Simulation summary

Crystal, Symmetry, System, Theory, Remark, Result
α-Al2O3, R-3c, "Cl on O's site next to N on O's site, in its lowest form at each charge", HSE, not checked against measurements, Ω_rel for q = +1 with EF at the valence-band maximum 13.6 Å^3; defect relaxation volume in charge state +1 at EF = E_CBM 21.8 Å^3
baddeleyite-type HfO2, -, "complex formed by lanthanum substituting for hafnium and silicon substituting for hafnium (La_Hf–Si_Hf), most stable configuration of each charge state", DD-r2SCAN, not checked against measurements, "Ω_rel for q = -1 with EF at the valence-band maximum 14.0 Å^3; defect relaxation volume in charge state -1 at EF = E_CBM 12.7 Å^3; slope of defect formation energy vs. (001) biaxial tensile strain, charge state -1, Fermi level at VBM -168 meV/%; strain coefficient of the formation energy for uniaxial stress along [100], tension positive, charge state q = -1, EF = VBM -180 meV/%"
rutile GeO2, P42/mnm, "Ga on Ge's site next to Si on Ge's site, in its lowest form at each charge", DD-r2SCAN, not checked against measurements, relaxation volume of the defect with charge 0 -0.4 Å^3
Si2N2O, Cmc21, "interstitial Ni, in the lowest form on its migration path", r²SCAN, a rival form or path lies close; not checked against measurements, relaxation volume of the defect with charge 0 -0.7 Å^3
GaN, -, "complex formed by boron substituting for gallium and indium substituting for gallium (B_Ga–In_Ga), most stable configuration of each charge state", r²SCAN, not checked against measurements, "Ω_rel for q = +1 with EF at the valence-band maximum 1.0 Å^3; defect relaxation volume in charge state +1 at EF = E_CBM 6.7 Å^3; slope of defect formation energy vs. (001) biaxial tensile strain, charge state +1, Fermi level at VBM 55 meV/%; strain sensitivity of the defect formation energy under [100] uniaxial tensile stress, signed minimum over orientations (q = +1, Fermi level at VBM) 3 meV/%; max ∂E_form/∂ε for [100] uniaxial stress, tension positive, maximum taken over orientations, charge state q = +1, εF = VBM 27 meV/%"
low quartz (SiO2), -, "complex formed by nitrogen substituting for oxygen and zirconium substituting for silicon (N_O–Zr_Si), most stable configuration of each charge state", DD-r2SCAN, depends on the cell's size; not checked against measurements, Ω_rel for q = +2 with EF at the valence-band maximum 0.5 Å^3; defect relaxation volume in charge state +2 at EF = E_CBM 41.8 Å^3
monoclinic ZrO2, P21/c, "Sc on Zr's site next to interstitial H, in its lowest form at each charge", HSE, not checked against measurements, "relaxation volume of the defect with charge 0 -0.5 Å^3; slope of the defect formation energy versus biaxial strain in the (001) plane (tensile positive) for charge state 0 -41 meV/%; formation energy change per unit tensile strain under [100] uniaxial stress, defect charge 0 -12 meV/%"
monoclinic Ga2O3, -, "complex formed by carbon substituting for oxygen and germanium substituting for gallium (C_O–Ge_Ga), most stable configuration of each charge state", r²SCAN, not checked against measurements, relaxation volume of the defect with charge 0 3.6 Å^3
4H-SiC, P63mc, "As on Si's site next to Mg on Si's site, in its lowest form at each charge", DD-r2SCAN, not checked against measurements, "relaxation volume of the defect with charge 0 9.3 Å^3; slope of the defect formation energy versus biaxial strain in the (001) plane (tensile positive) for charge state 0 -240 meV/%; minimum ∂E_form/∂ε over orientations, uniaxial tension along [100] with lateral relaxation, charge state 0 -126 meV/%; maximum ∂E_form/∂ε over orientations, uniaxial tension along [100] with lateral relaxation, charge state 0 -73 meV/%"
InP, -, "ruthenium substituting for indium (Ru_In), most stable configuration of each charge state", HSE, -, "relaxation volume of the defect with charge 0 -17.4 Å^3; minimum dE_f/dε over defect orientations for biaxial tensile strain in the (001) plane, charge state 0 35 meV/%; maximum dE_f/dε over defect orientations for biaxial tensile strain in the (001) plane, charge state 0 87 meV/%; minimum ∂E_form/∂ε over orientations, uniaxial tension along [110] with lateral relaxation, charge state 0 -13 meV/%; maximum ∂E_form/∂ε over orientations, uniaxial tension along [110] with lateral relaxation, charge state 0 48 meV/%"
zinc-blende CdTe, F-43m, "Cu on Cd's site, in its lowest form at each charge", r²SCAN, not checked against measurements, "relaxation volume of the defect with charge 0 -23.3 Å^3; minimum dE_f/dε over defect orientations for biaxial tensile strain in the (001) plane, charge state 0 2 meV/%; maximum dE_f/dε over defect orientations for biaxial tensile strain in the (001) plane, charge state 0 57 meV/%; minimum ∂E_form/∂ε over orientations, uniaxial tension along [110] with lateral relaxation, charge state 0 1 meV/%; maximum ∂E_form/∂ε over orientations, uniaxial tension along [110] with lateral relaxation, charge state 0 29 meV/%"
ZrSiO4, I41/amd, "complex formed by lanthanum substituting for zirconium and a vacancy on the oxygen sublattice (La_Zr–V_O), most stable configuration of each charge state", DD-r2SCAN, not checked against measurements, "Ω_rel for q = +1 with EF at the valence-band maximum 13.5 Å^3; defect relaxation volume in charge state +1 at EF = E_CBM 17.8 Å^3; slope of defect formation energy vs. (001) biaxial tensile strain, charge state +1, Fermi level at VBM -191 meV/%; strain sensitivity of the defect formation energy under [100] uniaxial tensile stress, signed minimum over orientations (q = +1, Fermi level at VBM) -104 meV/%; max ∂E_form/∂ε for [100] uniaxial stress, tension positive, maximum taken over orientations, charge state q = +1, εF = VBM -78 meV/%"
cubic Y2O3, Ia-3, "Co on Y's site, in its lowest form at each charge", DD-r2SCAN, not checked against measurements, Ω_rel for q = -2 with EF at the valence-band maximum 3.7 Å^3; defect relaxation volume in charge state -2 at EF = E_CBM -5.7 Å^3
hexagonal La2O3, P-3m1, "interstitial Pd, in the lowest form on its migration path", r²SCAN, a rival form or path lies close; not checked against measurements, relaxation volume of the defect with charge 0 25.8 Å^3
bixbyite In2O3, Ia-3, "Sn on In's site next to a vacancy of In, in its lowest form at each charge", HSE, not checked against measurements, "Ω_rel for q = -2 with EF at the valence-band maximum 4.0 Å^3; defect relaxation volume in charge state -2 at EF = E_CBM -7.9 Å^3; lower bound over defect orientations of the formation energy change per unit tensile biaxial strain in the (001) plane, charge -2, Fermi level at VBM -54 meV/%; biaxial strain coefficient of the defect formation energy ((001) plane, tensile positive), highest value over all orientations, charge state -2, Fermi energy at the valence-band edge -28 meV/%; strain sensitivity of the defect formation energy under [110] uniaxial tensile stress, signed minimum over orientations (q = -2, Fermi level at VBM) -51 meV/%; max ∂E_form/∂ε for [110] uniaxial stress, tension positive, maximum taken over orientations, charge state q = -2, εF = VBM 18 meV/%"
rhombohedral perovskite LaAlO3, -, "complex formed by magnesium substituting for aluminum and silicon substituting for aluminum (Mg_Al–Si_Al), most stable configuration of each charge state", HSE, "rough, as the host's stress is far from linear; not checked against measurements", Ω_rel for q = +2 with EF at the valence-band maximum 4.4 Å^3; defect relaxation volume in charge state +2 at EF = E_CBM 1.5 Å^3
beta-Si3N4, -, "complex formed by carbon substituting for silicon and titanium substituting for silicon (C_Si–Ti_Si), most stable configuration of each charge state", r²SCAN, not checked against measurements, Ω_rel for q = -1 with EF at the valence-band maximum 2.7 Å^3; defect relaxation volume in charge state -1 at EF = E_CBM 0.4 Å^3
GaAs, -, "complex formed by antisite arsenic on the gallium sublattice and magnesium substituting for gallium (As_Ga–Mg_Ga), most stable configuration of each charge state", DD-r2SCAN, -, "relaxation volume of the defect with charge 0 14.3 Å^3; minimum dE_f/dε over defect orientations for biaxial tensile strain in the (001) plane, charge state 0 -77 meV/%; maximum dE_f/dε over defect orientations for biaxial tensile strain in the (001) plane, charge state 0 -77 meV/%; minimum ∂E_form/∂ε over orientations, uniaxial tension along [110] with lateral relaxation, charge state 0 -51 meV/%; maximum ∂E_form/∂ε over orientations, uniaxial tension along [110] with lateral relaxation, charge state 0 -25 meV/%"
ZnO, -, "complex formed by silver substituting for zinc and indium substituting for zinc (Ag_Zn–In_Zn), most stable configuration of each charge state", r²SCAN, not checked against measurements, "relaxation volume of the defect with charge 0 14.6 Å^3; slope of the defect formation energy versus biaxial strain in the (001) plane (tensile positive) for charge state 0 -152 meV/%; minimum ∂E_form/∂ε over orientations, uniaxial tension along [100] with lateral relaxation, charge state 0 -42 meV/%; maximum ∂E_form/∂ε over orientations, uniaxial tension along [100] with lateral relaxation, charge state 0 -39 meV/%"
MgO, -, "complex formed by titanium substituting for magnesium and the hydrogen interstitial (Ti_Mg–H_i), most stable configuration of each charge state", r²SCAN, not checked against measurements, Ω_rel for q = -1 with EF at the valence-band maximum 12.6 Å^3; defect relaxation volume in charge state -1 at EF = E_CBM 2.8 Å^3
zircon-type HfSiO4, -, "complex formed by lanthanum substituting for hafnium and the hydrogen interstitial (La_Hf–H_i), most stable configuration of each charge state", DD-r2SCAN, not checked against measurements, "relaxation volume of the defect with charge 0 19.2 Å^3; slope of the defect formation energy versus biaxial strain in the (001) plane (tensile positive) for charge state 0 -440 meV/%; minimum ∂E_form/∂ε over orientations, uniaxial tension along [100] with lateral relaxation, charge state 0 -244 meV/%; maximum ∂E_form/∂ε over orientations, uniaxial tension along [100] with lateral relaxation, charge state 0 -173 meV/%"
AlN, -, "complex formed by sulfur substituting for nitrogen and scandium substituting for aluminum (S_N–Sc_Al), most stable configuration of each charge state", HSE, not checked against measurements, "relaxation volume of the defect with charge 0 19.8 Å^3; slope of the defect formation energy versus biaxial strain in the (001) plane (tensile positive) for charge state 0 -443 meV/%; minimum ∂E_form/∂ε over orientations, uniaxial tension along [100] with lateral relaxation, charge state 0 -176 meV/%; maximum ∂E_form/∂ε over orientations, uniaxial tension along [100] with lateral relaxation, charge state 0 -148 meV/%"
ordered Hf0.5Zr0.5O2, Pc, "complex formed by tungsten substituting for hafnium and a vacancy on the oxygen sublattice (W_Hf–V_O), ordered alloy, lowest-energy configuration for each charge state", DD-r2SCAN, not checked against measurements, "Ω_rel for q = +4 with EF at the valence-band maximum 0.4 Å^3; defect relaxation volume in charge state +4 at EF = E_CBM 9.0 Å^3; slope of defect formation energy vs. (001) biaxial tensile strain, charge state +4, Fermi level at VBM -104 meV/%; strain coefficient of the formation energy for uniaxial stress along [100], tension positive, charge state q = +4, EF = VBM -109 meV/%"
rock salt TaC, -, iridium substituting for tantalum (Ir_Ta), RPBE, not checked against measurements, V_rel -0.6 Å^3; strain derivative of the formation energy under tensile biaxial strain in the (001) plane 21 meV/%; formation energy change per unit tensile strain under [100] uniaxial stress 9 meV/%
Ti5Si3, P63/mcm, "complex formed by the nitrogen interstitial and a vacancy on the titanium sublattice (N_i–V_Ti), vacancy on the 6g Ti site, in a hole beside the vacant site", r²SCAN, probably only metastable against splitting into two defects, point-defect relaxation volume from a 192-site supercell calculation -1.7 Å^3; shortest defect–Ti distance 2.06 Å; distance from the N defect atom to the center of the vacant site 2.44 Å
c-BN, -, "complex formed by beryllium substituting for boron and magnesium substituting for boron (Be_B–Mg_B), most stable configuration of each charge state", HSE, not checked against measurements, "relaxation volume of the defect with charge 0 12.2 Å^3; minimum dE_f/dε over defect orientations for biaxial tensile strain in the (001) plane, charge state 0 -532 meV/%; maximum dE_f/dε over defect orientations for biaxial tensile strain in the (001) plane, charge state 0 -413 meV/%; minimum ∂E_form/∂ε over orientations, uniaxial tension along [110] with lateral relaxation, charge state 0 -277 meV/%; maximum ∂E_form/∂ε over orientations, uniaxial tension along [110] with lateral relaxation, charge state 0 -169 meV/%"
Os, P63/mmc, "N migration by the interstitial mechanism, at the highest saddle for diffusion in three dimensions, N next to 3 Os", r²SCAN, "rough, from a coarse k-mesh", V_rel 10.3 Å^3
fluorite CaF2, -, "nickel interstitial (Ni_i), most stable configuration on the diffusion path", r²SCAN, a rival form or path lies close; not checked against measurements, Ω_rel for q = +2 with EF at the valence-band maximum 18.6 Å^3; defect relaxation volume in charge state +2 at EF = E_CBM 40.1 Å^3
Au, Fm-3m, "B trapped at a vacancy, nearest neighbors of B: 5 Au", r²SCAN, "rough, from a coarse k-mesh", V_rel 2.1 Å^3
diamond cubic Si, Fd-3m, "Sb on Si's site next to Te on Si's site, in its lowest form at each charge", r²SCAN, the pair may not be bound, "Ω_rel for q = +2 with EF at the valence-band maximum 26.0 Å^3; defect relaxation volume in charge state +2 at EF = E_CBM 20.3 Å^3; slope of defect formation energy vs. (001) biaxial tensile strain, charge state +2, Fermi level at VBM -199 meV/%; strain sensitivity of the defect formation energy under [110] uniaxial tensile stress, signed minimum over orientations (q = +2, Fermi level at VBM) -109 meV/%; max ∂E_form/∂ε for [110] uniaxial stress, tension positive, maximum taken over orientations, charge state q = +2, εF = VBM -77 meV/%"
zinc blende ZnS, -, "chromium substituting for zinc (Cr_Zn), most stable configuration of each charge state", HSE, not checked against measurements, "Ω_rel for q = -1 with EF at the valence-band maximum 3.6 Å^3; defect relaxation volume in charge state -1 at EF = E_CBM -6.5 Å^3; slope of defect formation energy vs. (001) biaxial tensile strain, charge state -1, Fermi level at VBM -14 meV/%; strain coefficient of the formation energy for uniaxial stress along [110], tension positive, charge state q = -1, EF = VBM -7 meV/%"
C, Fd-3m, "Sn on C's site next to a vacancy of C, in its lowest form at each charge", DD-r2SCAN, -, "Ω_rel for q = -2 with EF at the valence-band maximum 11.4 Å^3; defect relaxation volume in charge state -2 at EF = E_CBM 9.7 Å^3; slope of defect formation energy vs. (001) biaxial tensile strain, charge state -2, Fermi level at VBM -596 meV/%; strain sensitivity of the defect formation energy under [110] uniaxial tensile stress, signed minimum over orientations (q = -2, Fermi level at VBM) -455 meV/%; max ∂E_form/∂ε for [110] uniaxial stress, tension positive, maximum taken over orientations, charge state q = -2, εF = VBM -135 meV/%"